DFT results

r²SCAN predicts that trigonal lithium barium yttrium telluride (Li2BaY4Te6) (P3m1) has a formation energy per atom of -1.52 eV/atom.

r2SCAN+rVV10 gives trigonal intermetallic MoOs3Al2 (P-3m1) a formation energy per atom of -0.32 eV/atom.

r²SCAN predicts that hexagonal Sc7B10S2 (P-6m2) has a formation energy per atom of -1.10 eV/atom.

r2SCAN+rVV10 predicts that Sr3PbSeS3 (P4/nmm) has a formation energy per atom of -2.02 eV/atom.